Ba4Sb6O19 (No. 197) by r²SCAN → frequency of the highest phonon mode 772 cm-1, arithmetic mean of the phonon frequencies 358 cm-1, equivalent Debye temperature for the first phonon frequency moment 687 K, largest phonon band gap 40 cm-1, E_ZPE 66.6 meV atom⁻¹, specific heat at constant volume at 298 K 0.348 J/g·K
Ag2As2O7 (Fd-3m) by r²SCAN (remark: may be too low, without LO-TO splitting) → frequency of the highest phonon mode 802 cm-1
ZnMg2O3 (No. 164) by r²SCAN → frequency of the highest phonon mode 689 cm-1, highest long-wavelength LO phonon frequency ωLO 689 cm-1, arithmetic mean of the phonon frequencies 357 cm-1, equivalent Debye temperature for the first phonon frequency moment 685 K, largest phonon band gap 0 cm-1, E_ZPE 66.4 meV atom⁻¹
Pd2Sr3O6 (No. 15) by r²SCAN → frequency of the highest phonon mode 617 cm-1, highest long-wavelength LO phonon frequency ωLO 617 cm-1, arithmetic mean of the phonon frequencies 300 cm-1, equivalent Debye temperature for the first phonon frequency moment 576 K, largest phonon band gap 19 cm-1, E_ZPE 55.8 meV atom⁻¹
MnSr3N3 (No. 176) by r²SCAN → frequency of the highest phonon mode 692 cm-1, arithmetic mean of the phonon frequencies 252 cm-1, equivalent Debye temperature for the first phonon frequency moment 483 K, largest phonon band gap 150 cm-1, E_ZPE 46.8 meV atom⁻¹, specific heat at constant volume at 298 K 0.417 J/g·K
CrO3 (Ama2) by r2SCAN+rVV10 → frequency of the highest phonon mode 1106 cm-1, highest long-wavelength LO phonon frequency ωLO 1106 cm-1, arithmetic mean of the phonon frequencies 433 cm-1, equivalent Debye temperature for the first phonon frequency moment 831 K, largest phonon band gap 103 cm-1, E_ZPE 80.6 meV atom⁻¹
Sn2MgSe4 (No. 12) by r2SCAN+rVV10 → frequency of the highest phonon mode 244 cm-1, highest long-wavelength LO phonon frequency ωLO 241 cm-1, arithmetic mean of the phonon frequencies 126 cm-1, equivalent Debye temperature for the first phonon frequency moment 242 K, largest phonon band gap 22 cm-1, E_ZPE 23.4 meV atom⁻¹
In2S (No. 157) by r2SCAN+rVV10 (remark: may be too low, without LO-TO splitting) → frequency of the highest phonon mode 209 cm-1
NaTiO(PO4) (P21/c) by r²SCAN → frequency of the highest phonon mode 1143 cm-1, highest long-wavelength LO phonon frequency ωLO 1140 cm-1, arithmetic mean of the phonon frequencies 453 cm-1, equivalent Debye temperature for the first phonon frequency moment 869 K, largest phonon band gap 84 cm-1, E_ZPE 84.2 meV atom⁻¹
CrInF4 (No. 15) by r2SCAN+U → frequency of the highest phonon mode 621 cm-1, highest long-wavelength LO phonon frequency ωLO 612 cm-1, arithmetic mean of the phonon frequencies 259 cm-1, equivalent Debye temperature for the first phonon frequency moment 497 K, largest phonon band gap 0 cm-1, E_ZPE 48.2 meV atom⁻¹
LiEu2CN2Br3 (No. 227) by r²SCAN → frequency of the highest phonon mode 2125 cm-1, arithmetic mean of the phonon frequencies 291 cm-1, equivalent Debye temperature for the first phonon frequency moment 559 K, largest phonon band gap 752 cm-1, E_ZPE 54.2 meV atom⁻¹, specific heat at constant volume at 298 K 0.323 J/g·K
GeS (P212121) by r²SCAN → frequency of the highest phonon mode 333 cm-1, highest long-wavelength LO phonon frequency ωLO 333 cm-1
Sr6YMn(BO3)6 (P-1) by r2SCAN+U → frequency of the highest phonon mode 1359 cm-1, highest long-wavelength LO phonon frequency ωLO 1355 cm-1, arithmetic mean of the phonon frequencies 470 cm-1, equivalent Debye temperature for the first phonon frequency moment 902 K, largest phonon band gap 215 cm-1, E_ZPE 87.4 meV atom⁻¹
ScMg2BiO6 (No. 146) by r²SCAN → frequency of the highest phonon mode 684 cm-1, highest long-wavelength LO phonon frequency ωLO 684 cm-1, arithmetic mean of the phonon frequencies 365 cm-1, equivalent Debye temperature for the first phonon frequency moment 700 K, largest phonon band gap 51 cm-1, E_ZPE 67.9 meV atom⁻¹
VMgCuO4 (No. 63) by r²SCAN → frequency of the highest phonon mode 903 cm-1, highest long-wavelength LO phonon frequency ωLO 903 cm-1, arithmetic mean of the phonon frequencies 365 cm-1, equivalent Debye temperature for the first phonon frequency moment 699 K, largest phonon band gap 170 cm-1, E_ZPE 67.8 meV atom⁻¹
Ba4YCuW2O12 (P4/mmm) by r²SCAN (remark: has imaginary modes; may be too low, without LO-TO splitting) → frequency of the highest phonon mode 841 cm-1